When GaPO4 (gallium phosphate) (I-4, #82) is calculated with DFT (PBE), the relative energy E_rel (reference: C2221 structure) is -6.40 meV/atom.

We ran DFT (PBEsol) on high quartz (silica) and found that its relative energy E_rel (reference: C2221 structure) is -3.67 meV/atom.